Calculated properties

At the SevenNet-0 (machine-learned potential) level, AgW3 (Fm-3m, no. 225) (remark: doubtful: the cell and its end members may not have kept one structure) shows an alloy formation energy referenced to the Im-3m phases of tungsten and silver of 494.0 meV atom⁻¹.

At the EAM (force field) level, Ag3W (Fm-3m) (remark: doubtful: the cell and its end members may not have kept one structure) shows an alloy formation energy referenced to the Im-3m phases of tungsten and silver of 570.7 meV atom⁻¹.